Compound	Space group	System	Method	Remark	Result	experiment
NiP	Pbca, #61	(010) surface, 10.3 Å thick film	RPBE	-	work function 4.97 eV	-
ilmenite-type MgSnO3	-	-	DFT (LDA)	-	mean electron mass 0.30 electron masses	-
MgZnO2	Cm, #8	(010) surface, 5.0 Å thick film	DFT (PBE)	-	electron affinity 3.53 eV	-
NaYAsBr	R3m, #160	(11-20) surface, 16.5 Å thick film	HSE06@PBE	-	theoretical band gap 2.32 eV	-
CuTe2Br	P2_1/c, #14	(010) surface, 9.6 Å thick film	DFT (PBE)	-	ionization potential 5.42 eV	-
AgAl3	C2/m, #12	neutral aluminum vacancy (next to 4 Ag and 8 Al), 36-atom simulation cell, Ag-rich chemical potentials	PBE+D3(BJ)	doubtful: it includes the strain energy of another functional's geometry	defect formation energy 0.82 eV	-
WMoSi4	-	(100)-oriented film, approximately 8 Å in thickness, {001}-oriented with respect to the parent tetragonal axes	DFT (r2SCAN)	-	density of states within about 0.2 eV of the Fermi level 0.412 states/eV per atom	-
B2CTe	P3m1	sheet, 1 layer	rev-vdW-DF2	-	energy of formation 0.85 eV per atom	-
WSeTe	-	two-dimensional (2D) nanosheet	DFT (PBEsol)	-	lattice constant a 3.377 Å; height between the outermost atoms 3.489 Å	-
SnSi3Ge4	I-42m, #121	neutral interstitial germanium, 32-atom supercell, referenced to the pure elements	DFT (PBEsol)	-	defect formation energy 3.06 eV	-
Ge3C5	P-43m	As substituting for Ge, 1 in 24	DFT (LDA)	doubtful: it includes the strain energy of another functional's geometry	substitution energy 1.90 eV	-
WMoSe4	P-6m2	Sb substituting for Se (next to 3 Mo), 1 in 16	PBE+D3(BJ)	doubtful	net spin moment of the cell 0.329 μB; largest spin moment on one atom 0.036 μB	-
brookite TiO2	-	(010) surface, 9.3 Å thick film	optB88-vdW	-	ionization potential 7.95 eV	TiO2 (phase not stated): ionisation energy = 7.3 eV
KZnP	P6_3/mmc, #194	neutral zinc vacancy, in-plane strain: -1% biaxial, plane: (0001), cell size: 24 atoms, μi = μi(pure element)	PET-OMat-S (machine-learned potential)	-	defect formation energy 2.19 eV	-
Hf2SnSiO8	I-4m2, #119	-	DFT (LDA)	-	lattice constant a 6.631 Å; lattice constant c 6.323 Å; density 7.547 g/cm³; mean distance to the nearest neighbour 1.828 Å; mean distance from Sn to its 4 nearest neighbours 1.903 Å	-
LaNi2As2	I4/mmm, #139	(101) surface, 11.4 Å thick film	DFT (PBEsol)	-	work function 4.60 eV	-